Simulation summary

[r2SCAN on HSE06 geometries] HfO2 (space group Pca21), Sc on Hf's site next to Zr on Hf's site, charge 0, spin 1/2, about C1 symmetry, nucleus: O with 3 Hf at 2.04 to 2.16 Å, 2.74 Å from the atom with the most spin (remark: the electron may be partly the host's own; in a test radical the isotropic part was over 25% off the all-electron value): isotropic ¹⁷O hyperfine coupling a = -5.97 MHz, axial ¹⁷O hyperfine coupling b (A∥ = a + 2b) = -5.36 MHz
[PBEsol on HSE06 geometries] α-quartz SiO2 (space group P3221), Mg on Si's site next to interstitial Li, charge +1, spin 1, about C2 symmetry, nucleus: O with 2 Si at 1.59 to 1.64 Å, 2.52 Å from the atom with the most spin, mean of 2 alike (remark: the ground state is unsure): isotropic ¹⁷O hyperfine coupling a = -0.30 MHz, axial ¹⁷O hyperfine coupling b (A∥ = a + 2b) = -6.36 MHz, quadrupole coupling eQVzz/h of ¹⁷O = -4.69 MHz, net spin on the atom (in its Voronoi cell) = 0.075 electrons
[PBEsol on HSE06 geometries] monoclinic Ga2O3, chlorine atom occupying an oxygen lattice site complexed with a carbon atom occupying an oxygen lattice site, charge 0, spin 1/2, on the O site with 3 Ga at a mean 1.91 Å and the O site with 4 Ga at a mean 2.01 Å, about Cs symmetry, nucleus: O with 3 Ga at 1.83 to 1.96 Å, 2.85 Å from the atom with the most spin, mean of 2 alike (remark: this charge is never the stable one): isotropic ¹⁷O hyperfine coupling a = -15.5 MHz, axial ¹⁷O hyperfine coupling b (A∥ = a + 2b) = -4.88 MHz, quadrupole coupling eQVzz/h of ¹⁷O = 6.41 MHz, net spin on the atom (in its Voronoi cell) = 0.031 electrons
[HSE06] sapphire (Al2O3), yttrium atom occupying an aluminum lattice site complexed with a hafnium atom occupying an aluminum lattice site, charge 0, spin 1/2, about C3 symmetry, nucleus: O with 3 Al at 1.84 to 1.98 Å and 1 Hf at 2.04 Å, 2.04 Å from the atom with the most spin, mean of 3 alike: isotropic ¹⁷O hyperfine coupling a = 0.83 MHz, axial ¹⁷O hyperfine coupling b (A∥ = a + 2b) = -2.54 MHz, net spin on the atom (in its Voronoi cell) = 0.031 electrons, net p spin on the atom (in its PAW sphere) = 0.005 electrons
[DD-PBE0 on HSE06 geometries] monoclinic ZrO2 (space group P21/c), Hf on Zr's site next to Ta on Zr's site, charge 0, spin 1/2, about C1 symmetry, nucleus: O with 1 Ta at 2.15 Å and 3 Zr at 2.18 to 2.29 Å, 2.15 Å from the atom with the most spin: isotropic ¹⁷O hyperfine coupling a = 1.54 MHz, axial ¹⁷O hyperfine coupling b (A∥ = a + 2b) = -4.15 MHz, quadrupole coupling eQVzz/h of ¹⁷O = -1.17 MHz, net spin on the atom (in its Voronoi cell) = 0.043 electrons
[PBEsol on HSE06 geometries] hexagonal GeO2, magnesium atom occupying a germanium lattice site, charge -1, spin 1/2, about C2 symmetry, nucleus: O with 2 Ge at 1.74 to 1.75 Å, 2.93 Å from the atom with the most spin, mean of 2 alike: isotropic ¹⁷O hyperfine coupling a = 1.00 MHz, axial ¹⁷O hyperfine coupling b (A∥ = a + 2b) = -4.20 MHz, quadrupole coupling eQVzz/h of ¹⁷O = -7.44 MHz, net spin on the atom (in its Voronoi cell) = 0.025 electrons
[PBEsol on HSE06 geometries] rutile TiO2 (space group P42/mnm), Co on Ti's site, charge 0, spin 1/2, about C1 symmetry, nucleus: O with 3 Ti at 1.92 to 2.01 Å, 4.05 Å from the atom with the most spin (remark: a lower, rearranged state exists): isotropic ¹⁷O hyperfine coupling a = -0.29 MHz, axial ¹⁷O hyperfine coupling b (A∥ = a + 2b) = -0.83 MHz, net spin on the atom (in its Voronoi cell) = 0.005 electrons
[r2SCAN on HSE06 geometries] MgO, sodium atom occupying a magnesium lattice site complexed with a lithium atom occupying a magnesium lattice site, charge 0, spin 1, about C2v symmetry, nucleus: O with 4 Mg at 2.03 to 2.15 Å and 1 Na at 2.27 Å, with the most spin, mean of 2 alike (remark: HSE06, which gave the structure, may spread the hole too far; in a test radical the isotropic part was over 25% off the all-electron value): isotropic ¹⁷O hyperfine coupling a = -30.7 MHz, axial ¹⁷O hyperfine coupling b (A∥ = a + 2b) = -41.8 MHz